DFT results

DFT (r2SCAN) run on monoclinic HfO2 [P21/c], Sc on Hf's site next to W on Hf's site, charge +1 (remark: such values missed their lab check, which had only other elements) finished: initial-state Hf 4f binding-energy shift from the perfect crystal (one atom 3.3 Å from the defect's centre) = 0.36 eV, initial-state Hf 4f binding-energy shift from the perfect crystal (mean over 2 atoms 4.4 Å from the defect's centre) = 0.08 eV
r²SCAN with HSE06 band edges run on ZrSiO4 [I41/amd, No. 141], Pd substituting for Zr (remark: a further charge may be stable) finished: highest stable charge = 0.00 e, lowest stable charge = -3 e
DD-RSH-CAM run on cubic BAs, Nb substituting for B (remark: less sure for a partly filled d or f shell; a charge may not be stable) finished: transition level above valence band (-1/-2) = 1.73 eV, transition level below conduction band (-1/-2) = 0.06 eV
ωB97M-V/SMD//B3LYP-D4 run on the aqueous cleavage of the Ge-H bond of GeH(SiH3)2-H (a cluster model of SiGe) by water (helped by NH3), 3 further explicit waters, etchant at 1 mol/L, direct path with no adduct (remark: this method missed its lab check; the change with temperature is unreliable; ωB97M-V's barriers for Ge and SiGe are far above those from measured etch rates) finished: Gibbs energy barrier at 80 °C (largest rise from the reactants or any minimum reached first) = 155.9 kJ/mol, log10 of the Eyring rate per bond in s⁻¹ (80 °C, 1 mol/L of etchant) = -10.2
RPBE//r²SCAN+rVV10 run on otherwise H-covered Si(001)-(2×1) with SB steps (rebonded), reaction CH3* + H* → CH4(g) (recombinative desorption) at the two atoms of the upper terrace's last dimer (Si-CH3 and Si-H), 4.73 nm² cell (remark: not checked against measurements; a bare dimer is flat rather than buckled in some state) finished: reaction energy (to the separated products) = 1.43 eV, reaction energy (to the adsorbed products, before desorption) = 1.52 eV, desorption energy of the gaseous product = -0.09 eV
r²SCAN+rVV10 run on amorphous SiO2 with 4.1 OH per nm², band of the umbrella of CH3 bonded to C (one mode per cell) at the reacting site before the step O-H* + O-Si(nPr)Cl2* → (O)2Si(nPr)Cl* + HCl (earlier: Si(nPr)Cl3 binds at O-H and loses Cl as HCl), 1.5 nm² cell (remark: not checked against measurements; one small patch, and a learned potential made the glass) finished: infrared intensity (per cell, field normal to the surface) = 0.0 km/mol
DFT (r2SCAN) run on a-InGaZnO (In:Ga:Zn = 5:1:6), O atom (bonded to 2 In and 1 Zn; 2.95 Å from the defect) at interstitial H (charge +1; as a hydroxyl; nearest metals Zn at 2.5 Å, Zn at 2.5 Å, Zn at 2.5 Å, Zn at 2.6 Å and Zn at 2.8 Å) (remark: not checked against measurements; a learned potential made the glass; includes a lasting rearrangement of the glass; without the cell's charged background, about 0.2 eV higher per unit of positive charge; with the core hole its sign may differ) finished: initial-state O 1s binding-energy shift (relative to its element's mean in the defect-free film) = -0.06 eV, initial-state O 1s binding-energy shift (relative to the same atom without the defect) = -0.03 eV
r²SCAN on r²SCAN+rVV10 geometries run on clean (010) face of orthorhombic NiSi (Pnma, shortest axis b), surface Ni atom (bonded to 5 Si, and to I and Ti of the adsorbate; level with the adsorbate-free surface's top heavy atom) beside intact adsorbed TiI4, coverage 0.89 per nm² (remark: the thin slab distorts; the surface is metastable, as it has a lower form; partly dissociated, with a bond stretched by over 18%; at best metastable, as a reacted form is lower) finished: Bader charge of Ni (ground state) = -0.19 e, Bader charge of Ni (with the core hole, counting its charge) = 0.14 e